Calculated properties

Within HISS, a (001) film of Sc2ZrN3 (about 10 Å thick ({110} on the underlying cubic axes), with Y for the outermost Sc) is found to have a vacuum work function of 3.11 eV.

A (100) film of Hf3Si (about 11 Å thick, with manganese in place of the outermost hafnium) was studied in r2SCAN, where its vacuum work function equals 3.93 eV.

Within PBEsol, a (100) film of CoPt2Ni (about 9 Å thick ({110} on the underlying tetragonal axes)) is found to have a vacuum work function of 5.32 eV.

A (110) film of Ru2CoCuAl4 (~8 Å thick) was studied in LDA, where its vacuum work function equals 4.83 eV.

RuNbO4(100) surface in No. 113 (9.6 Å thick layer) was studied in r2SCAN, where its vacuum work function equals 6.31 eV.

MnFe2CoNi2(110) surface in No. 123 (3.4 Å thick layer) was studied in SOGGA, where its vacuum work function equals 4.63 eV.

Within r2SCAN-L, a (010) film of Mg3Ga2Al (~7 Å thick ({001} of the parent tetragonal lattice)) is found to have a vacuum work function of 3.53 eV.

Within r2SCAN, Y5Ag(110) surface in No. 123 (7.5 Å thick layer) is found to have a vacuum work function of 2.85 eV.